[DFT-r2SCAN] 4H-silicon carbide [P6₃mc], Ge_{C}, 4H polytype, hexagonal (h) C site, charge +2, 2 unpaired electrons (remark: rough, as its electronic state depends on the k-points; the force constants are rough; sensitive to a small gap between the defect's levels): on-site IFC of Ge (softest axis) = 16.6 eV/Å², on-site IFC of Ge (intermediate axis) = 16.9 eV/Å², on-site force constant of Ge along the stiffest direction = 24.1 eV/Å²
[DFT-HSE06] MgO [Fm-3m], Ge on Mg's site, neutral: on-site IFC of Ge (isotropic) = 11.2 eV/Å²
[DFT-r2SCAN] zincblende indium arsenide [F-43m], Ge_{In}, charge +1 (remark: the host's gap nearly or wholly closes in this functional): on-site IFC of Ge (isotropic) = 9.6 eV/Å²
[DFT-PBEsol] cubic indium phosphide [F-43m], Ge_{In}, charge +1: on-site IFC of Ge (isotropic) = 10.7 eV/Å²
[DFT-PBEsol] rutile GeO2 [P42/mnm]: on-site IFC of Ge (softest axis) = 21.4 eV/Å², on-site IFC of Ge (intermediate axis) = 23.1 eV/Å², on-site force constant of Ge along the stiffest direction = 36.2 eV/Å²
[DFT-PBEsol] wurtzite aluminum nitride, Ge_{Al}, charge +1: on-site IFC of Ge (softest axis) = 26.3 eV/Å², on-site IFC of Ge (intermediate axis) = 28.3 eV/Å², on-site force constant of Ge along the stiffest direction = 28.3 eV/Å²
[DFT-HSE06] BN [F-43m], Ge on B's site, charge +1 (remark: from a small supercell, whose images affect the defect strongly): on-site IFC of Ge (isotropic) = 49.7 eV/Å²
[DFT-HSE06] AlSb [F-43m], Ge on Sb's site, charge -1: on-site IFC of Ge (isotropic) = 10.2 eV/Å²
[DFT-r2SCAN] bixbyite In2O3 [Ia-3], Ge on In's site, S6-symmetric In site, charge +1: on-site IFC of Ge (softest axis) = 16.9 eV/Å², on-site IFC of Ge (intermediate axis) = 22.4 eV/Å², on-site force constant of Ge along the stiffest direction = 22.4 eV/Å²
[DFT-HSE06] diamond-cubic germanium [Fd-3m]: on-site IFC of Ge (isotropic) = 12.1 eV/Å²
[DFT-HSE06] zincblende aluminum arsenide, Ge_{Al}, charge +1: on-site IFC of Ge (isotropic) = 12.0 eV/Å²
[DFT-HSE06] wurtzite BeO [P63mc], Ge on Be's site, neutral: on-site IFC of Ge (softest axis) = 16.6 eV/Å², on-site IFC of Ge (intermediate axis) = 16.6 eV/Å², on-site force constant of Ge along the stiffest direction = 18.4 eV/Å²
[DFT-PBEsol] zincblende boron phosphide, Ge_{B}, charge +1 (remark: from a small supercell, whose images affect the defect strongly): on-site IFC of Ge (isotropic) = 21.9 eV/Å²